1. rutile GeO2, point defect Hg_Ge, charge +1, spin 1/2, about D2h symmetry, nucleus: O with 2 Ge at 1.87 to 1.94 Å and 1 Hg at 2.00 Å, 2.0 Å from the atom with the most spin, mean of 4 alike: HSE06 ¹⁷O Fermi contact term -11.7 MHz, ¹⁷O anisotropic HFCC A_aniso (A∥ = A_iso + 2A_aniso) -8.59 MHz, e²qQ/h for ¹⁷O 11.5 MHz, EFG asymmetry parameter η 0.76, net unpaired spin inside the atomic Voronoi polyhedron 0.046 electrons, l = 0 projected spin population in the atom's PAW sphere 0.002 electrons
2. amorphous 3:2:1 indium-gallium-zinc oxide, O atom (bonded to 2 In and 1 Ga; 3.37 Å from the defect) at an O vacancy with one H 2.0 Å away (charge -1; as H on metal; the missing O was bonded to 3 In and 1 Ga; the metals nearest to the vacant site are Ga at 1.8 Å, In at 1.8 Å, In at 2.2 Å, In at 2.4 Å and Ga at 3.8 Å): HSE06 on r2SCAN geometries (remark: such values missed their lab check; a learned potential made the glass; it may ionize in a larger cell; metals trap two of the electrons, and in HSE06 such forms are almost never as stable as charge +1) ¹⁷O C_Q 6.31 MHz
3. Zn_Al near the a-Al2O3/a-In3GaZn2O8 interface, 4.8 Å from interface 2 in a-Al2O3, coordinated by 5 O: HSE06 (remark: one site in one model; shallow levels aren't counted) equilibrium charge state over the entire bandgap of amorphous In3GaZn2O8 -1 e
4. amorphous In-Zn-O with In:Zn = 1:5, Zn atom (bonded to 4 O; 3.56 Å from the defect) at an O vacancy holding two H (charge 0; as two H on metals; the missing O was bonded to 4 Zn; nearest metals Zn at 1.9 Å, Zn at 1.9 Å, Zn at 2.3 Å, Zn at 2.4 Å and Zn at 3.1 Å): HSE06 on r2SCAN geometries (remark: such values missed their lab check; a learned potential made the glass) ⁶⁷Zn quadrupole coupling constant (C_Q) 23.6 MHz
5. wurtzite ZnO (space group P63mc), Ni on Zn's site, net spin 3 μB at charge +1 and 2 μB at charge 0: HSE06 (remark: such barriers missed their lab check, and real ones can be far lower) Marcus barrier for electron capture in charge state +1 0.10 eV, ΔE_b for h⁺ capture (Marcus), initial charge state 0 0.00 eV
6. SrHfO3 in the perovskite structure with 1 Zn and 2 La substituting for Hf and Sr, respectively, per 8 f.u., most favorable arrangement found, cell and ions relaxed, space group P1, referred to pseudo-cubic axes a ≤ b ≤ c: PBEsol on r2SCAN+rVV10 geometries (remark: not checked against measurements) average BEC of O along a -2.68 e, mean Born effective charge Z*_bb of O -2.72 e, average Born effective charge of O along the c axis -2.71 e
7. clean Cu(111), band of the bend of CH bonded to two C and Cu (mixed with the C-C stretch of CH bonded to two C and Cu; C-C stretch of CH bonded to two C; the highest in wavenumber of 8 such; 2 modes per cell) at the reacting site after the step RuCp2 → Ru(C5H5)* + C5H5*, 0.9 nm² supercell: PBEsol (remark: such values missed their lab check in r2SCAN+rVV10; the product may have lower forms) mean harmonic wavenumber weighted by IR intensity 1368 1/cm
8. surface step MoO2Br2* + SiI3* → MoO2Br* + SiBrI3* at Si-terminated MoSi2(10-11) in its hexagonal phase: harmonic transition-state theory on RPBE//rev-vdW-DF2 (remark: the surface itself rearranges; close to its periodic image, so may depend on the cell's size; further bonds break past the saddle) base-10 logarithm of the per-site reverse rate constant in s⁻¹ at 300 °C and unit coverages 4.4
9. solid Sc(C11H20NO2)3 (C11H20NO2 has SMILES COCCN=C(C)C=C([O-])C(C)(C)C), molecular crystal, P-1 symmetry, primitive-cell Z = 2, hypothetical structure with the Er analogue as template: r2SCAN-D4//rev-vdW-DF2 (remark: the same calculation in rev-vdW-DF2 missed its lab check on differences between like compounds) electronic sublimation energy (no vibrational corrections) 156.6 kJ mol⁻¹, enthalpy of sublimation at 298 K, estimated as the static sublimation energy minus 2RT 151.6 kJ mol⁻¹, dispersion component (D4) of the static energy of sublimation 121.5 kJ mol⁻¹
10. RhSi (space group Pnma, no. 62), freestanding 0.77-nm-thick (010)-oriented thin film, thickness of 5 atomic planes: PBEsol on rescaled r2SCAN geometries (remark: not checked against measurements) energy ΔE above the bulk crystalline phase (T = 0 K) 0.447 eV atom⁻¹, excess energy normalized by the nominal surface area at 0 K 2.04 J/m2
11. CH3 adsorbed on Al-terminated D023-ZrAl3(110): RPBE//rev-vdW-DF2 (remark: the same calculation in rev-vdW-DF2 missed its lab check on binding energies) ΔG of adsorption at 200 °C and a pressure of 10 Pa, harmonic adsorbate model -0.69 eV, ΔG of adsorption at 300 °C and a pressure of 10 Pa, harmonic adsorbate model -0.46 eV, ΔG of adsorption at 400 °C and a pressure of 10 Pa, harmonic adsorbate model -0.25 eV
12. (0001) LaF3, ligand transfer F* + SiBr(CH3)3 → Br* + SiF(CH3)3, which hands Br to a top La atom (originally bonded to 9 F), surface unit cell of 1.33 nm²: HSE06-D3(BJ)//r2SCAN+rVV10 (remark: r2SCAN+rVV10 missed its lab check on barriers; a more strongly bound state lies off this path; includes a rearrangement after desorption) max_(i<j) (E_j − E_i) along the reaction path, including desorption 0.74 eV